compound, symmetry, method, formation energy per atom [eV atom⁻¹], experiment
Ca2MnNi3Ge4, P-4m2, DFT (r2SCAN), -0.51, -
CsZrBS4, P21/m, DFT (r2SCAN), -1.33, -
Mo3SnN, Pm-3m, DFT (r2SCAN), -0.09, -
Rb3ReH8, I-42m, DFT (r2SCAN), -0.31, -
Pb2(CO3)(S2O3), Pnma, DFT (r2SCAN), -1.33, -
V2W3, P-1, DFT (r2SCAN), -0.09, -
SrZrO3, P4/mbm, DFT (r2SCAN), -3.58, SrZrO3 (Pnma): formation enthalpy = -422.6 kcal/mol (298 K)
Sc3Ag2Sn, Cmmm, DFT (r2SCAN), -0.40, -